We ran PBEsol+DMFT on a substitutional boron impurity at the nitrogen site (B_N) in Ti3InN (#65) (1 in 6) and found that its max. long-lived d moment (PM state) is 0.177 μ_B and its largest unscreened (instantaneous) d-shell local moment is 1.606 μ_B.